Calculated properties

Compound; Symmetry; Theory; Result
VMnFeGe; F-43m; DFT-r2SCAN; "average Bader volume of V 9.2 Å3; average Bader volume of Mn 11.2 Å3; average Bader volume of Fe 11.7 Å3; average Bader volume of Ge 13.5 Å3"
NaC2N3; P21/c, No. 14; DFT-r2SCAN; "average Bader volume of Na 9.2 Å3; average Bader volume of C 5.7 Å3; average Bader volume of N 17.7 Å3"
Ca8LaPd6; R-3, No. 148; DFT-r2SCAN; "average Bader volume of Ca 16.5 Å3; average Bader volume of La 24.3 Å3; average Bader volume of Pd 39.9 Å3"
Zr3NiPd3As4; Pm, No. 6; DFT-r2SCAN; "average Bader volume of Zr 14.0 Å3; average Bader volume of Ni 13.2 Å3; average Bader volume of Pd 18.2 Å3; average Bader volume of As 21.2 Å3"
CaPd2Al5; Immm, No. 71; DFT-r2SCAN; "average Bader volume of Ca 14.5 Å3; average Bader volume of Pd 34.5 Å3; average Bader volume of Al 12.4 Å3"
BaLaCuSi3; Fmmm, No. 69; DFT-r2SCAN; "average Bader volume of Ba 25.7 Å3; average Bader volume of La 24.3 Å3; average Bader volume of Cu 18.9 Å3; average Bader volume of Si 23.4 Å3"
SrZn2Bi2; P-3m1, No. 164; r2SCAN+rVV10; "average Bader volume of Sr 21.0 Å3; average Bader volume of Zn 19.4 Å3; average Bader volume of Bi 41.8 Å3"
Y3Ni6Ga2; Im-3m, No. 229; DFT-r2SCAN; "average Bader volume of Y 16.5 Å3; average Bader volume of Ni 14.5 Å3; average Bader volume of Ga 17.6 Å3"
NaLiSeO4; I-4, No. 82; DFT-r2SCAN; "average Bader volume of Na 9.3 Å3; average Bader volume of Li 3.2 Å3; average Bader volume of Se 8.3 Å3; average Bader volume of O 19.4 Å3"
Ba6Bi2SbAs; P21/c, No. 14; r2SCAN+rVV10; "average Bader volume of Ba 35.1 Å3; average Bader volume of Bi 72.2 Å3; average Bader volume of Sb 61.6 Å3; average Bader volume of As 49.7 Å3"
Y3RhPt2InGe2; Amm2, No. 38; DFT-r2SCAN; "average Bader volume of Y 14.6 Å3; average Bader volume of Rh 20.5 Å3; average Bader volume of Pt 26.9 Å3; average Bader volume of In 21.4 Å3; average Bader volume of Ge 20.0 Å3"
CeIr2Zn20; Fd-3m; DFT-r2SCAN; "average Bader volume of Ce 19.8 Å3; average Bader volume of Ir 19.8 Å3; average Bader volume of Zn 14.7 Å3"